Computed values

crystal  space group  system  method  formation enthalpy [eV per atom]
La2S2Te  P-3m1  -  PBE  -2.0
HfCoRuSi2  Cmme  -  PET-OMat-S (machine-learned potential)  -0.7
YNbSe2Te2  P-6m2  -  PBE+D3(BJ)  -0.8
MgZnCl4  -  isolated sheet  PET-OMat-S (machine-learned potential)  -1.7